crystal	case	method	remark	bulk energy of the parent phase with respect to monoclinic P21/c bulk [meV per cation]
freestanding (110)-oriented ZrO2 thin film 8 cation layers thick, cut from the ferroelectric orthorhombic Pca2_1 phase	polar axis ∥ c, surface O-to-F exchange (2 F per O) at a coverage of 3 exchanged O per 37 Å² on each face	r2SCAN+rVV10	not checked against measurements	34.8
unsupported 8-cation-layer Hf0.5Zr0.5O2 (112) slab cleaved from the tetragonal P42/nmc phase	Miller indices referred to a 3.6 × 3.6 × 5.2 Å cell, alternating Hf and Zr planes, 3 HCl adsorbed per 37 Å² cell on each surface	r2SCAN+rVV10	not checked against measurements	94.9
a free-standing (101) film of 5 cation layers cut from polar orthorhombic (Pmn21) HfO2	indexed on a 3.4 × 5.1 × 3.8 Å cell, bare, faces named by its polarization as cut	one-shot HSE06 on r2SCAN+rVV10 orbitals and geometries	not checked against measurements	136.2